crystal & system & theory & remark & result \\
\hline
Ge & substitutional rhenium dopant (Re$_{Ge}$), charge state -1, free-carrier scattering neglected, defect concentration 1 × 10²⁰ cm⁻³ & PBEsol (partly with r2SCAN force constants) + T-matrix and Boltzmann transport & the same calculation in r2SCAN missed its lab check on dopants that give free carriers; the host's gap nearly or wholly closes in this functional & κ$_{ph}$ at 300 K for a 20 nm phonon-boundary scattering length 5.68 W/mK; κ$_{ph}$ at 300 K for a 100 nm phonon-boundary scattering length 10.3 W/mK; κ$_{ph}$ at 300 K for a 1000 nm phonon-boundary scattering length 17.2 W/mK \\
AlHBr$_2$ adsorbed on the (110) facet of Al$_3$Ta with Al as the terminating layer & - & rev-vdW-DF2 & this method missed its lab check & adsorption energy, with more negative values meaning stronger binding -2.34 eV; formation energy relative to Al(s), HBr(g) and H$_2$(g) -3.99 eV \\
gaseous Al(iBu) & name: isobutylaluminium & CCSD(T)//ωB97X-D3(BJ) & - & vertical IE 7.46 eV; adiabatic ionisation energy 7.31 eV \\
aqueous cleavage of the Si-N bond of SiCl(OH)2-NHSiH3 (a cluster model of nitride with leftover Cl) by acid hydrolysis with H3O⁺ & 3 additional explicit water molecules, 1 M etchant, associative mechanism & ωB97M-V/C-PCM//B3LYP-D4 & this method missed its lab check; the change with temperature is unreliable; ωB97M-V's Si-N barriers are far below those from measured etch rates & log10 of the pseudo-first-order Eyring rate constant per bond in s⁻¹ at 80 °C and 1 mol/L etchant 3.8; log10 of the pseudo-first-order Eyring rate constant per bond in s⁻¹ at 160 °C and 1 mol/L etchant 3.6 \\
OH-terminated amorphous SiO$_2$ (4.1 OH/nm²) & reaction O-H* + (O)2TaCl3* → (O)3TaCl2* + HCl (later ligand exchange; following O-H* + TaCl5 → O-TaCl4* + HCl and then O-H* + O-TaCl4* → (O)2TaCl3* + HCl; the grafted Ta is bonded to two O of the surface), A = 1.45 nm² per surface cell & r2SCAN+rVV10 & may be largely strain; one patch of a glass that a learned potential made & new Ta-O bond length in the product 1.93 Å \\
prereaction complex for the insertion MoO$_2$F$_2$(g) + SiF$_2$(g) → MoO$_2$(SiF$_3$)F(g) & 2S+1 = 1 & r2SCAN-D4//ωB97X-D3(BJ) & not checked against measurements & 298 K enthalpy referenced to the isolated reactants -44.3 kJ/mol \\
calcium and niobium co-doped GaN, hexagonal BN-like polymorph with planarity enforced, 4.17% and 2.08% of cation sites respectively & fully relaxed, single Ga$_{45}$Ca$_2$NbN$_{48}$ SQS & HSE06 on r2SCAN+rVV10 geometries & this method missed its lab check & calculated band gap E$_g$ (counting any defect levels) 2.62 eV \\
amorphous In-Ga oxide (In:Ga = 2:1) & Ga atom (bonded to 5 O; 3.30 Å from the defect) at an O vacancy (charge 0; the missing O was bonded to 2 In and 1 Ga; nearest metals In at 1.7 Å, In at 1.7 Å, Ga at 2.6 Å, Ga at 3.1 Å and Ga at 3.3 Å) & LAK on r2SCAN geometries & such values missed their lab check; a learned potential made the glass; it may ionize in a larger cell & C_Q(⁷¹Ga) -23.7 MHz \\
non-crystalline HfOF$_2$ & ligand transfer F* + Hhfac → hfac* + HF, which hands hfac to a top Hf atom (originally bonded to 6 F), surface area of 1.39 nm² per cell & rev-vdW-DF2//r2SCAN+rVV10 & not checked against measurements; one site of one small amorphous model & E$_{ads}$ of the reactant prior to reaction (more negative = stronger binding) -1.42 eV; ΔE$_{rxn}$ (separated reactants → separated products) 0.10 eV; energy of the adsorbed products relative to the separated reactants, before desorption -0.32 eV; energy to desorb the gaseous product 0.43 eV; overall reaction energy for the lowest-energy surface structure found, separated reactants to separated products -0.14 eV \\
amorphous In-Ga-Zn oxide (In:Ga:Zn = 1:2:1) & O atom (neighbours Ga at 1.83 Å (which has 5 O), Zn at 1.86 Å (4 O), Zn at 2.00 Å (5 O)), defect-free, quenched sample 4, 1 eV broadening, energy scale calibrated to ZnO's measured peak & r2SCAN with a full core hole & such values missed their lab check; a learned potential made the glass & O K-edge absorption threshold (taken at a cross-section of 0.25 Mb) 532.23 eV; O K-edge XAS intensity-weighted average energy (IWAE, 528–548 eV) 538.68 eV; oxygen K-edge absorption peak energy (1st of 3 peaks) 534.7 eV; photon energy of O K-edge absorption peak 2 of 3 536.0 eV; position of the 3rd of 3 oxygen K-edge X-ray absorption peaks 539.6 eV \\
benzotriazole adsorbed on bare TiN(100) & adsorbed without dissociation, 0.86/nm² & rev-vdW-DF2 & the program warned about an electronic state & shortest bond from adsorbate N to surface Ti 2.21 Å \\
amorphous Ru$_{50}$Ta$_{50}$ with one Ta atom replaced by Au & site average & r2SCAN meta-GGA & not checked against measurements; a learned potential made the glass; only 2 sites gave a value & substitution energy relative to bulk Au and bulk Ta 0.72 eV \\
amorphous In-Ga oxide (In:Ga = 1:1) & hydroxyl's H at an O vacancy holding two H (charge +2) & HSE06 on r2SCAN geometries & such values missed their lab check, which had only other elements; a learned potential made the glass; some sites aren't minima in HSE06 & unsigned quadrupolar coupling C_Q of the ²H nucleus, average of 4 sites 0.244 MHz; ²H quadrupole coupling e²qQ/h (C_Q), smallest magnitude among 4 sites 0.191 MHz; max abs(C_Q) for ²H over 4 sites 0.284 MHz; variability (1 SD) in the magnitude of the ²H QCC (C_Q) across 4 sites 0.039 MHz \\
amorphous In-Ga-Zn-O (In:Ga:Zn = 1:1:4) & Ga atom (bonded to 4 O; 2.49 Å from the defect) at interstitial H (charge -1; as a hydroxyl; nearest metals Ga at 2.5 Å, Zn at 2.7 Å, In at 2.8 Å, Ga at 3.4 Å and Zn at 3.6 Å) & r2SCAN meta-GGA & not checked against measurements; a learned potential made the glass; metals trap two of the electrons, and in HSE06 such forms are almost never as stable as charge +1; includes a lasting rearrangement of the glass; without the cell's charged background, about 0.2 eV higher per unit of positive charge; with the core hole its sign may differ & initial-state Ga 1s core-level shift (CLS) from the mean Ga binding energy in the defect-free film 0.97 eV; initial-state Ga 1s core-level shift (CLS) from the same atom's binding energy in the pristine structure 0.89 eV \\
clean Ir(111) & surface Ir atom (bonded to 9 Ir, and to Cr of the adsorbate; level with the adsorbate-free surface's top heavy atom; one of 2 alike) beside reacted Cr(CO)6 (split into C4CrO4 (on Ir) and 2 × CO (on Ir)), at a coverage of 0.98/nm² & RPBE ΔSCF on r2SCAN+rVV10 geometries & its lab check passed, but had no case like this; other products may be lower & Ir 4f7/2 BE (vs. E$_F$, one-point calibration to experiment) 60.39 eV; ΔBE(Ir 4f7/2) vs. the substrate peak -0.42 eV \\
amorphous TiO2 with 4.1 OH per nm² & reaction C4H12NOSi* + H2O → C4H13NOSi + OH* at a full inhibitor layer of bis(dimethylamino)dimethylsilane (bound by SiMe2(NMe2)2 + H* → SiC4H12N* + C2H7N; 2.0 per nm²), 1.46 nm² cell & r2SCAN+rVV10 & this method missed its lab check on layers' densities and losses; a higher saddle may lie on the way; one patch of a glass that a learned potential made & surface reaction barrier starting from the adsorbed state 1.15 eV; apparent barrier (transition state vs. separated reactants) 0.35 eV \\